First-principles data

r2SCAN meta-GGA run on Sn₂Zn₂Ba (P4/nmm, No. 129) finished: solar absorption efficiency of a flat surface = 42 %, localized surface plasmon resonance quality factor −ε_1/ε_2 at 532 nm = 0.00, reflectance at 532 nm = 57 %, visible light transmittance of a film 10 nm thick = 18 %, absolute reflectance anisotropy between polarizations at 532 nm = 1 points
r2SCAN meta-GGA run on AlGaCa (P-6m2, No. 187) finished: solar absorption efficiency of a flat surface = 40 %, localized surface plasmon resonance quality factor −ε_1/ε_2 at 300 nm = 0.69, reflectance at 300 nm = 54 %, visible light transmittance of a film 10 nm thick = 23 %
r2SCAN meta-GGA run on Ru₂BaSb₂ (I4/mmm, No. 139) finished: solar absorption efficiency of a flat surface = 53 %, localized surface plasmon resonance quality factor −ε_1/ε_2 at 633 nm = 0.00, reflectance at 633 nm = 47 %, visible light transmittance of a film 10 nm thick = 30 %, absolute reflectance anisotropy between polarizations at 633 nm = 6 points, median-to-maximum ratio of the plasma frequencies along the three principal axes = 0.84
r2SCAN meta-GGA run on Ti₅Se₄ (I4/m, No. 87) finished: solar absorption efficiency of a flat surface = 47 %, visible light transmittance of a film 200 nm thick = 0.0 %
r2SCAN meta-GGA run on ZnCaP₂ (P4/mmm, No. 123) finished: solar absorption efficiency of a flat surface = 36 %, localized surface plasmon resonance quality factor −ε_1/ε_2 at 532 nm = 0.47, reflectance at 532 nm = 53 %, visible light transmittance of a film 10 nm thick = 36 %
r2SCAN meta-GGA run on ZnPdMg (Pnma, No. 62) finished: solar absorption efficiency of a flat surface = 25 %, localized surface plasmon resonance quality factor −ε_1/ε_2 at 633 nm = 1.23, reflectance at 633 nm = 71 %, visible light transmittance of a film 10 nm thick = 35 %
r²SCAN+rVV10 run on Ti2CH2 (P-3m1) finished: solar absorption efficiency of a flat surface = 46 %, localized surface plasmon resonance quality factor −ε_1/ε_2 at 633 nm = 0.16, reflectance at 633 nm = 53 %, absolute reflectance anisotropy between polarizations at 633 nm = 0 points
r2SCAN meta-GGA run on In₇Pd₈Nb₃ (P4/mmm, No. 123) finished: solar absorption efficiency of a flat surface = 34 %, localized surface plasmon resonance quality factor −ε_1/ε_2 at 633 nm = 0.42, reflectance at 633 nm = 56 %, visible light transmittance of a film 10 nm thick = 34 %, absolute reflectance anisotropy between polarizations at 633 nm = 4 points, median-to-maximum ratio of the plasma frequencies along the three principal axes = 1
r2SCAN meta-GGA run on PbCdNa₇ (F222, No. 22) finished: solar absorption efficiency of a flat surface = 25 %, localized surface plasmon resonance quality factor −ε_1/ε_2 at 555 nm = 1.80, reflectance at 555 nm = 72 %, visible light transmittance of a film 10 nm thick = 57 %, absolute reflectance anisotropy between polarizations at 555 nm = 35 points, median-to-maximum ratio of the plasma frequencies along the three principal axes = 0.64
r2SCAN meta-GGA run on RhPtZn2 (Fm-3m) finished: solar absorption efficiency of a flat surface = 41 %, localized surface plasmon resonance quality factor −ε_1/ε_2 at 532 nm = 0.27, reflectance at 532 nm = 55 %, visible light transmittance of a film 10 nm thick = 26 %, absolute reflectance anisotropy between polarizations at 532 nm = 0 points
r2SCAN meta-GGA run on MgPd4Al3 (Im-3m) finished: solar absorption efficiency of a flat surface = 24 %, localized surface plasmon resonance quality factor −ε_1/ε_2 at 633 nm = 3.62, reflectance at 633 nm = 85 %, visible light transmittance of a film 10 nm thick = 67 %, absolute reflectance anisotropy between polarizations at 633 nm = 0 points
r2SCAN meta-GGA run on YAl2 (Fd-3m) finished: solar absorption efficiency of a flat surface = 41 %, localized surface plasmon resonance quality factor −ε_1/ε_2 at 633 nm = 0.00, reflectance at 633 nm = 62 %, visible light transmittance of a film 10 nm thick = 14 %, absolute reflectance anisotropy between polarizations at 633 nm = 0 points, imaginary part of the interband dielectric function averaged over 800–2500 nm = 29.8
r2SCAN meta-GGA run on BaIn6 (R-3m) finished: solar absorption efficiency of a flat surface = 33 %, localized surface plasmon resonance quality factor −ε_1/ε_2 at 633 nm = 0.20, reflectance at 633 nm = 69 %, visible light transmittance of a film 10 nm thick = 14 %, absolute reflectance anisotropy between polarizations at 633 nm = 3 points
r2SCAN meta-GGA run on ScPtSn (F-43m) finished: solar absorption efficiency of a flat surface = 55 %, localized surface plasmon resonance quality factor −ε_1/ε_2 at 633 nm = 0.00, reflectance at 633 nm = 29 %, visible light transmittance of a film 10 nm thick = 37 %
r2SCAN meta-GGA run on Chevrel-phase Mo₆YS₈ finished: solar absorption efficiency of a flat surface = 60 %, localized surface plasmon resonance quality factor −ε_1/ε_2 at 633 nm = 0.00, reflectance at 633 nm = 46 %, visible light transmittance of a film 10 nm thick = 25 %, absolute reflectance anisotropy between polarizations at 633 nm = 5 points, median-to-maximum ratio of the plasma frequencies along the three principal axes = 0.47
r²SCAN+rVV10 run on ThAsSe (P4/nmm, No. 129) finished: solar absorption efficiency of a flat surface = 53 %, localized surface plasmon resonance quality factor −ε_1/ε_2 at 633 nm = 0.00, reflectance at 633 nm = 25 %, visible light transmittance of a film 200 nm thick = 2 %, absolute reflectance anisotropy between polarizations at 633 nm = 15 points, median-to-maximum ratio of the plasma frequencies along the three principal axes = 1